At the transition-state theory on HSE06-D3(BJ)//r2SCAN+rVV10 with a ωB97M-V cluster correction level, the reaction GeH3SiH3(g) → GeH2SiH3* + H* (dissociative adsorption) at two bonded surface atoms (bare Si and bare Si) on otherwise passivated Si(110):H surface (calculated in a cell of 1.25 square nanometers) (remark: r2SCAN+rVV10 missed its lab check on barriers) shows a base-10 logarithm of the forward reaction rate (s⁻¹ per vacant site) for the gaseous reactant at 1 Torr and 400 °C of 1.9, a base-10 logarithm of the forward reaction rate (s⁻¹ per vacant site) for the gaseous reactant at 1 Torr and 600 °C of 1.8, a base-10 logarithm of the forward reaction rate (s⁻¹ per vacant site) for the gaseous reactant at 1 Torr and 800 °C of 1.8, a base-10 logarithm of the forward reaction rate (s⁻¹ per vacant site) for the gaseous reactant at 1 Torr and 1000 °C of 1.8, a decadic logarithm of the unimolecular rate constant (s⁻¹) for reaction of the adsorbed complex at 400 °C of 9.2 and a decadic logarithm of the unimolecular rate constant (s⁻¹) for reaction of the adsorbed complex at 600 °C of 10.0.